Simulation summary

Compound & Space group & System & Functional & Remark & Result \\
\hline
Ca4MgSe5 & R-3m & neutral Se self-interstitial (Se(i)), 40 atoms per supercell & DFT-HSE06 & - & maximum displacement of a host atom from its unrelaxed position 0.791 Å \\
Y2Ir3GaSi4 & C222 & Pb incorporated on the Si sublattice (Pb(Si)) (site 3 of 3), substitution level 1/12 & DFT-r2SCAN & - & a 5.876 Å; lattice parameter b 5.902 Å; unit-cell parameter c 10.05 Å; mean dopant–neighbour distance over the 5 closest atoms 2.764 Å; volume change per atom 3.529 % \\
rhombohedral bismuth(III) telluride & - & S incorporated on the Te sublattice (S(Te)) (3-fold site), substitution level 1/21 & DFT-r2SCAN & doubtful: it includes the strain energy of another functional's geometry & substitution energy -0.02 eV \\
epsilon-dititanium nitride & P42/mnm & Hf incorporated on the Ti sublattice (Hf(Ti)), x_Hf = 6.25% & optB88-vdW & - & N(E) within ~0.4 eV of EF 0.534 states/eV per atom \\
Ga3N2As & P3m1 & neutral vacancy on the As sublattice (V(As)) (site 1 of 2), 36-atom cell, μi = μi(pure element) & DFT-HSE06 & doubtful: it includes the strain energy of another functional's geometry & ΔEf -1.80 eV \\
Ni8Sb & I4/mmm & (110) slab, film 10.6 angstroms in thickness & GAM & - & N(E) within ~0.2 eV of EF 1.546 states/eV per atom; spin polarisation in the vicinity of the Fermi level -66.83 %; largest on-site spin moment 0.468 Bohr magnetons \\
SrNiCuSi & R3m & (11-20) slab, film 6.1 angstroms in thickness & DFT-r2SCAN & - & N(E) within ~0.2 eV of EF 0.707 states/eV per atom \\
MnAu6Ag2 & C2/m & (100) surface, 8.6 Å film & DFT-PBEsol & - & N(E) within ~0.2 eV of EF 0.350 states/eV per atom; largest on-site spin moment 4.136 Bohr magnetons \\